Computed values

H interstitial in an amorphous In-Ga mixed oxide (In:Ga = 3:1 by moles of metal), realization no. 7 of the 180-atom cell by r2SCAN + transition-state theory (remark: a learned potential made the glass; the activation energy is too high, to judge by measurements) -> log10 of the defect's diffusivity in cm²/s (charge +1, at 100 °C) -16.3, log10 of the defect's diffusivity in cm²/s (charge +1, at 200 °C) -13.2, log10 of the defect's diffusivity in cm²/s (charge +1, at 300 °C) -11.1, log10 of the defect's diffusivity in cm²/s (charge +1, at 400 °C) -9.6
bare anatase TiO2(101), ordered monolayer of the sulfonic acid C8H18O3S (R-SO3H → RSO3* + H*, R = octyl, H* on a surface anion), 5.17 molecules per nm², 2 per cell by r2SCAN+rVV10 on rev-vdW-DF2 geometries (remark: not checked against measurements) -> reaction energy per molecule (from the uncoated surface and the gas, negative if favourable) -2.22 eV
B-niobium pentoxide, Ca replacing Nb by r2SCAN with HSE06 band edges (remark: the host's gap is unsure; the carriers probably lie mostly on the host's atoms) -> transition level above valence band (-1/-3) 1.29 eV, transition level below conduction band (-1/-3) 2.77 eV
β-Si3N4(0001) covered with NH2 (6.0 nm⁻²) and NH (6.0 nm⁻²), band of the rock of NH2 bonded to Si (the lower in wavenumber of 2 such; 2 modes per cell) at the reacting site after the step N-H* + MoCl5 → N-MoCl4* + HCl, A_cell = 1.5 nm² by r2SCAN+rVV10 (remark: not checked against measurements; the product may have lower forms; less sure, as it couples to atoms that were held) -> infrared intensity (per cell, field normal to the surface) 0.5 km/mol
Σ11 (113)[1-10] symmetric tilt grain boundary of CaF2-structured CoSi2 with substitutional C on Si sites, GB solute coverage = 1.07 atoms nm⁻² by LAK + Landauer transport (remark: the same calculation in r2SCAN missed its lab check on pure metals' clean boundaries) -> specific resistance added to the clean boundary's 0.080 fΩ m², specific resistance 2.13 fΩ m², mean electron reflection probability 62.8 %, Landauer conductance per area 0.2950 ×10¹⁵ S/m²
t-HfO2 (112) slab in vacuum (P42/nmc, 8 cation layers), reference cell for hkl: 3.6 × 3.6 × 5.2 Å, adsorbate loading per face: 3 NH3 per 36 Å² by PBEsol on r2SCAN+rVV10 geometries (remark: not checked against measurements; the film left that phase as it relaxed, and what it became depends on the search; some molecules are loosely bound and turn easily; sensitive to the arrangement of H) -> magnitude of the difference between its faces' vacuum levels 0.00 eV
the gas-phase dissociative ionization e⁻ + AlMe(hfac) → Al(hfac) + CH3⁺ + 2 e⁻, hfac: hexafluoroacetylacetonato by ωB97M-V//ωB97X-D3(BJ) (remark: not checked against measurements) -> thermochemical threshold energy at 0 K 12.73 eV
gas-phase SiH4 activation by PtCl2(CO) through oxidative addition to yield PtH(SiH3)Cl2(CO) by transition-state theory with Eckart tunneling on ωB97M-V//ωB97X-D3(BJ) (remark: this method missed its lab check on rates; in ωB97M-V at 300 °C it's limited by collisions, so only an upper bound; part of the path wasn't followed, so the barrier may be higher; overstated, as the saddle lies below the reactants; may be far slower at low pressure) -> log10 of the rate constant in cm³ molecule⁻¹ s⁻¹ (100 °C, high-pressure limit) -9.4, log10 of the rate constant in cm³ molecule⁻¹ s⁻¹ (200 °C, high-pressure limit) -9.3, log10 of the rate constant in cm³ molecule⁻¹ s⁻¹ (300 °C, high-pressure limit) -9.3, log10 of the rate constant in cm³ molecule⁻¹ s⁻¹ (400 °C, high-pressure limit) -9.3